| Formula | System | Theory | Remark | min. Zr-O bond distance [Å] | Maximum Zr–O bond length [Å] | Interatomic distance of the Zr-F bond (substrate to adsorbate) [Å] |
|---|---|---|---|---|---|---|
| hydroxylated monoclinic ZrO2(-111) surface (4.5 bridging OH/nm²) | surface Zr atom (bonded to 6 O, and to F of the adsorbate; 1.6 Å below the adsorbate-free surface's top heavy atom) beside intact adsorbed BF3, surface coverage 0.75 nm⁻² | r²SCAN+rVV10 | a bond of the surface opens | 2.00 | 2.39 | 2.37 |